Calculated properties

second transition state in the aqueous cleavage of the Si-Si bond of SiH3-SiH3 (a cluster model of silicon) by NH3, 3 further explicit waters, etchant at 1 mol/L, direct path with no adduct; at this point: 2 H transfers
functional: B3LYP-D4/C-PCM
length of the Si–Si bond to the leaving group: 4.070 Å
magnitude of the imaginary wavenumber: 1262 cm-1

first transition state in the aqueous cleavage of the Si-Si bond of SiH(OSiH3)2-SiH3 (a cluster model of silicon's native oxide) by OH⁻, 3 further explicit waters, etchant at 1 mol/L, associative path; at this point: Si-O forms and H transfer
functional: B3LYP-D4/C-PCM
length of the Si–Si bond to the leaving group: 2.338 Å
magnitude of the imaginary wavenumber: 692 cm-1
length of the partially formed Si-O bond: 2.621 Å
angle between the forming bond and the leaving-group bond: 74 °

aqueous SiH2(OH)-Si(SiH3)(GeH3)2, before any attack on the bond shown by the dash
functional: B3LYP-D4/C-PCM
length of the Si–Si bond to the leaving group: 2.343 Å

first intermediate in the aqueous cleavage of the Si-Si bond of SiH(SiH3)(OH)-SiH3 (a cluster model of silicon) by water, 3 further explicit waters, in pure water, associative path; at this point: adduct
functional: B3LYP-D4/C-PCM
length of the Si–Si bond to the leaving group: 2.359 Å

intermediate in the aqueous cleavage of the Si-Si bond of Si(SiH3)(OH)2-SiH3 (a cluster model of silicon) by HF2⁻ with NH4⁺, 3 further explicit waters, etchant at 1 mol/L, its parts already together, associative path; at this point: adduct
functional: B3LYP-D4/C-PCM
length of the Si–Si bond to the leaving group: 2.352 Å
interatomic distance between Si and F in the new bond: 1.927 Å
angle between the newly bound group and the leaving group at the reaction center: 83 °

silyl-transfer reaction SiH2Cl2 + Si2Cl6 → SiHCl2SiCl3 + SiHCl3 in the gas phase
functional: ωB97X-D3(BJ)
Si-Si distance (new bond in the first product): 2.31 Å
Si-Si Mayer bond order (new bond in the first product): 0.90
Hirshfeld (stockholder) charge on the silicon atom at the site of reaction in the first product: 0.25 e
newly formed Si–H bond distance in product 2: 1.47 Å
Mayer bond order (MBO) of the newly formed Si–H bond in the second product: 0.94
Hirshfeld atomic charge of Si in the second reaction product: 0.35 e

the first intermediate in the aqueous cleavage of the Si-Si bond of SiH2(OH)-Si(SiH3)(GeH3)2 (a cluster model of SiGe) by F⁻, 3 further explicit waters, etchant at 1 mol/L, associative path; at this point: adduct
functional: B3LYP-D4/C-PCM
length of the Si–Si bond to the leaving group: 2.375 Å
interatomic distance between Si and F in the new bond: 1.843 Å
angle between the newly bound group and the leaving group at the reaction center: 88 °

the third transition state in the aqueous cleavage of the Si-Si bond of SiF-Si across the dimer of a nine-atom cage cut from Si(100) and capped with H (a cluster model of silicon) by HF, 3 further explicit waters, etchant at 1 mol/L, associative path; at this point: H transfer
functional: B3LYP-D4/C-PCM
length of the Si–Si bond to the leaving group: 4.434 Å
magnitude of the imaginary wavenumber: 722 cm-1

the gas-phase reaction Si(CH3)3(OCH3) + Si(OH)3(Si(OH)3) → Si(CH3)3(Si(OH)3) + Si(OH)3(OCH3), second reactant: a molecular model of an oxygen vacancy, which is an Si-Si bond; surface modeled: silica
functional: ωB97X-D3(BJ)
Si-Si distance (new bond in the first product): 2.32 Å
Si-Si Mayer bond order (new bond in the first product): 0.89
Hirshfeld (stockholder) charge on the silicon atom at the site of reaction in the first product: 0.29 e
newly formed Si–O bond distance in product 2: 1.63 Å
Mayer bond order (MBO) of the newly formed Si–O bond in the second product: 1.20
Hirshfeld atomic charge of Si in the second reaction product: 0.56 e

first transition state in the aqueous cleavage of the Si-Si bond of SiF-Si across the dimer of a nine-atom cage cut from Si(100) and capped with H (a cluster model of silicon) by HF, 3 further explicit waters, etchant at 1 mol/L, associative path; at this point: Si-F forms and H transfer
functional: B3LYP-D4/C-PCM
length of the Si–Si bond to the leaving group: 2.368 Å
magnitude of the imaginary wavenumber: 134 cm-1
length of the partially formed Si-F bond: 2.138 Å
angle between the forming bond and the leaving-group bond: 82 °

the second transition state in the aqueous cleavage of the Si-Si bond of Si(SiH3)(PH2)(OH)-SiH3 (a cluster model of silicon with phosphorus) by F⁻, 3 further explicit waters, etchant at 1 mol/L, associative path; at this point: Si-Si breaks
functional: B3LYP-D4/C-PCM
length of the Si–Si bond to the leaving group: 3.562 Å
magnitude of the imaginary wavenumber: 69 cm-1

the first transition state in the aqueous cleavage of the Si-Si bond of SiH2(OH)-Si(SiH3)3 (a cluster model of silicon) by HF2⁻, 3 further explicit waters, etchant at 1 mol/L, associative path; at this point: Si-F forms and 2 H transfers
functional: B3LYP-D4/C-PCM
length of the Si–Si bond to the leaving group: 2.353 Å
magnitude of the imaginary wavenumber: 70 cm-1
length of the partially formed Si-F bond: 2.200 Å
angle between the forming bond and the leaving-group bond: 80 °